Calculated properties

crystal, space group, case, method, ²⁷Al nuclear quadrupole coupling constant (NQCC) [MHz], net spin within the atom's Voronoi cell [electrons]
wurtzite aluminium nitride, "P6_3mc, hexagonal", "point defect Na_Al, charge 0, spin 1, about Cs symmetry, nucleus: Al with 4 N at 1.87 to 1.88 Å, 1.88 Å from the atom with the most spin, mean of 2 alike", PBEsol on HSE06 geometries, 2.99, 0.000